1. Ta(NH)F5* → Ta(HF)NF4* on the N-terminated ε-TaN(10-11) surface: RPBE//rev-vdW-DF2 (remark: this method puts whole depositions too far uphill) ΔE_rxn (species adsorbed separately) 1.02 eV
2. β-PdCu: PBEsol length of lattice vector a 2.9617 Å [expt.: a = 2.988 Å (CsCl type)]
3. one P-for-Si substitution 1.5 Å deep in CoSi2(111) with Si termination: r²SCAN+rVV10 on rescaled rev-vdW-DF2 geometries (remark: the same calculation in rev-vdW-DF2 missed its lab check on pure metals; the thin clean slab is slightly more stable with its upper planes slid) substitution energy of P for Si (P referenced to gas-phase PH3 minus 3/2 H2, Si to solid Si) -0.15 eV, impurity segregation energy, E(this site) − E(same site type 6.1 Å deep) -0.01 eV
4. the gas-phase dissociative ionization e⁻ + CH2FI → CH2I + F⁺ + 2 e⁻: CCSD(T)//ωB97X-D3(BJ) thermodynamic threshold (T = 0 K) 21.88 eV
5. corundum (Al2O3), point defect Y_Al, charge +1, spin 1/2, about C1 symmetry, nucleus: Y with 8 O at 2.06 to 3.07 Å, part of the defect, 4.19 Å from the atom with the most spin: HSE06 spin-up minus spin-down electron count in the atom's Voronoi cell 0.007 electrons, net s-electron spin within the atom's projector augmented-wave sphere 0.001 electrons, p-projected spin magnetization within the atom's PAW sphere 0.013 electrons, d-orbital spin population in the atom's PAW sphere 0.007 electrons, f component of the site's PAW-sphere spin magnetisation 0.003 electrons
6. reaction AlH(CH3)2Cl* + RuCl(CO)3* → Ru(CH3)Cl(CO)3* + AlH(CH3)Cl* on the Al-terminated RuAl(100) surface: rev-vdW-DF2 d_TS(Al-C), breaking bond 2.91 Å, C–Ru distance in the transition state, forming bond 2.44 Å, TS imaginary mode frequency with a frozen slab (absolute value) 273 cm-1, Q_ads^TS (Bader, net) -3.55 e, ZPVE correction to the forward barrier height -0.02 eV
7. 5-atom magnesium cluster on the (111) surface of silicon, each top Si atom capped by one H, unreacted with the surface: rev-vdW-DF2 (remark: the same calculation in r2SCAN+rVV10 missed its lab check; a larger cell may hold a lower, longer shape; rests on an intact structure that is metastable against reacting with the surface; the flat form may be barely stable, or a saddle) energy of the heaped or upright form less the flat-lying form -0.07 eV
8. surface reaction CH3(ads) + O(ads) → CH2(ads) + OH(ads) on Rh(111): optB88-vdW//rev-vdW-DF2 (remark: the same calculation in rev-vdW-DF2 missed its lab check) activation energy relative to the separately adsorbed reactants 1.37 eV